Calculations on Na2CoAlO4 [C2/m] (-2.4% uniaxial strain along [001]) with PBEsol yield a cell parameter a of 10.65 Å, a cell parameter along the b axis of 2.894 Å, a unit cell dimension c of 4.845 Å, a volumetric mass density of 4.399 g/cm3, a mean nearest-neighbour distance of 2.009 Å and a distance from cobalt to the closest atom in its first coordination shell of 1.930 Å.